{"compound": "Li_Ta in a-Ta4N5", "system": "averaged over the different sites", "method": "PBEsol on r2SCAN geometries", "remark": "not checked against measurements; a learned potential made the glass", "energy of substitution with Li and Ta chemical potentials taken from the bulk elements [eV]": 0.37}
{"compound": "diamond cubic Si", "space_group": "Fd-3m", "system": "interstitial Hf, charge +1, spin 3/2, about Td symmetry, nucleus: Si with 4 Si at 2.32 to 2.46 Å and 1 Hf at 2.52 Å, 2.52 Å from the atom with the most spin, mean of 4 alike", "method": "HSE06", "remark": "the isotropic part lacks core polarization", "Fermi-contact hyperfine coupling a for silicon-29 [MHz]": -6.93, "axial spin-dipolar term b of the ²⁹Si A-tensor (A∥ = a_iso + 2b) [MHz]": -0.94}
{"compound": "gallium arsenide (GaAs)", "space_group": "F-43m, #216", "system": "Be substituting for Ga at the (110) antiphase boundary, after a lateral shift from the ideal structure, charge state -1", "method": "HSE06 on r2SCAN geometries (VASP)", "remark": "not checked against measurements", "segregation energy at the site closest to the fault plane (negative = bound) [eV]": 0.277, "segregation energy at the lowest-energy site near the fault (negative = bound) [eV]": -0.006}
{"compound": "reaction Ni(CH2CHCH2)Cp(g) + AlI3(g) → NiAl(s) + 8/5 CpH(g) + 13/10 I2(g) + 2/5 HI(g)", "method": "optB88-vdW//rev-vdW-DF2", "remark": "this method missed its lab check, putting depositions too far uphill", "ΔE_rxn (electronic) [eV]": 1.34, "Gibbs reaction energy at 200 °C, all gases at 1 bar each [eV]": 0.52, "Gibbs reaction energy at 300 °C, all gases at 1 bar each [eV]": 0.37, "Gibbs reaction energy at 400 °C, all gases at 1 bar each [eV]": 0.22}
{"compound": "amorphous oxide with a metal composition of In:Ga:Zn = 2:1:3", "system": "In atom (neighbours O at 2.08, 2.12, 2.15, 2.22 and 2.23 Å; nearest metal Ga at 3.13 Å; 4.61 Å from the defect) at an O vacancy (charge +1; the missing O was bonded to 1 Ga and 2 Zn; nearest metals Ga at 1.7 Å, Zn at 2.0 Å, Zn at 2.1 Å, Zn at 3.0 Å and Ga at 3.5 Å)", "method": "r²SCAN", "remark": "a learned potential made the glass; this form is never the stable one in HSE06", "site-projected s spin magnetisation (PAW sphere) [electrons]": 0.003, "p spin population ρ_p inside the atom's PAW sphere [electrons]": 0.001, "n_d↑ − n_d↓ in the atom's PAW sphere [electrons]": 0.001}
{"compound": "clean InP(110) slab", "system": "reaction H2S(g) → SH* + H* (dissociative adsorption; SH goes to the In atom and H to the P atom) at two bonded surface atoms (bare In and bare P), cell area 1.47 nm²", "method": "r2SCAN+rVV10", "ΔE_ZPE for the forward barrier from the adsorbed state [eV]": -0.09, "ΔZPE‡ relative to the separated reactants [eV]": -0.03, "ZPE correction to E_ads (before reaction) [eV]": 0.06, "zero-point correction to the reaction energy (from the separated reactants to the product) [eV]": 0.05}
{"compound": "ZnS(110) (B3 structure) with a partially dissociated H2S layer (1:1 with surface Zn, one-third present as SH + H)", "system": "band of the S-H stretch of SH2 bonded to Zn (the 6th highest in wavenumber of 6 such; one mode per cell), 1.2 nm² surface cell", "method": "rev-vdW-DF2", "harm. freq. [cm^-1]": 2020}
{"compound": "free-standing (-101) slab of monoclinic (P21/c) HfO2 with 8 cation layers", "system": "H2O uptake: 5 per 35 Å² per face", "method": "one-shot HSE06 on r2SCAN+rVV10 orbitals and geometries", "remark": "not checked against measurements; some molecules are loosely bound and turn easily; sensitive to the arrangement of H", "change in ionization potential relative to the bare film (from the bulk VBM, averaged over both surfaces) [eV]": -1.03}
{"compound": "clean Ru(0001) surface", "system": "H2 adsorbed on a full inhibitor layer of ethanol (bound by EtOH → C2H5O* + ½ H2; 5.7 per nm²), 1.57 nm² surface unit cell, gas-phase pressure of 10 Pa", "method": "transition-state theory on optB88-vdW//r2SCAN+rVV10", "remark": "r2SCAN+rVV10 missed its lab check on layers' densities and losses; includes a rearrangement of the surface; the adsorbed molecule has a nearly broken bond", "log10(θ) at adsorption-desorption equilibrium for the intact molecule, 250 °C, reactions ignored": -9.9}
{"compound": "bare (100) face of TiN", "system": "surface N atom (bonded to 5 Ti, and to Mo of the adsorbate; level with the adsorbate-free surface's top heavy atom) beside the adsorbed product of the step MoF6 → MoF5* + F*, θ = 0.86 nm⁻²", "method": "r2SCAN ΔSCF on r2SCAN+rVV10 geometries", "remark": "its lab check passed, but had no case like this; the program warned about the relaxation's electronic state; may be in another magnetic state; the product may have lower forms", "initial-state contribution to the substrate-referenced nitrogen 1s binding-energy shift [eV]": 0.28}
{"compound": "gaseous Rh(iPr-amd)(CO)2", "system": "name: dicarbonyl(N,N'-diisopropylacetamidinato)rhodium", "method": "ωB97X-D3(BJ)", "rhodium–nitrogen distance (centre to ligand) [Å]": 2.075, "rhodium–carbon distance (centre to ligand) [Å]": 1.865, "∠C–Rh–C [deg]": 91, "smallest ∠(C–Rh–N) [deg]": 102, "largest carbon–rhodium–nitrogen bond angle [deg]": 166, "∠N–Rh–N [deg]": 64}
{"compound": "gaseous BHI⁻", "system": "singlet, anion of: hydridoiodoboron", "method": "ωB97X-D3(BJ)", "zero-point vibrational energy (ZPVE) [eV]": 0.218}